With rev-vdW-DF2, we obtain for the reaction Mo((CH3)3CN)2(N(CH3)2)2* → Mo((CH3)3CN)2(CH3NCH2)(N(CH3)2)* + H* on Mo(110) precovered with 11.4 Si per nm² (1.75 nm² cell) (remark: this method missed its lab check on clean surfaces' barriers; the barrier may be too high, as the path starts above the reactants' lowest state) a TS energy vs. gas-phase reactant of -1.47 eV and a difference in gas-referenced transition-state energy between the covered and clean surfaces (covered − clean) of 2.79 eV.